{"formula": "monolayer WSe2", "case": "etch step ClF3(g) → ClF2 (near the surface, with no covalent bond to it) + F (on 1 Se), where the ClF2 is held as an anion (ClF3 breaking its Cl-F bond), 1.51 nm² surface cell", "xc": "r2SCAN+rVV10", "scissile F–Cl bond length in the transition structure [angstrom]": 1.85}